Computed values

## Sc2IrNi2Pt in C2/m
LDA (VWN) results
remark: doubtful: it includes the strain energy of another functional's geometry
energy relative to the composition-weighted average of Sc₂IrNi₃ and Sc₂IrPt₃ in their R-3m forms: -54.01 meV per atom